Computed values

Task: estimate the DFT (PBEsol) result for Cu2HgSiSTeSe2 (Cm).
Answer: transverse elastic wave velocity in the polycrystal 2.011 km/s and Debye temperature from elastic wave velocities 238.5 K